According to r²SCAN+rVV10//rev-vdW-DF2, O2 on Cp-precovered Ru(0001) (1.3 Cp/nm²) (slab cell with a surface area of 1.59 nm²) (remark: the same calculation in rev-vdW-DF2 missed its lab check on clean surfaces; an adsorbed state may be short-lived; it may split as it lands) has an adsorption energy (negative if bound) of -2.32 eV.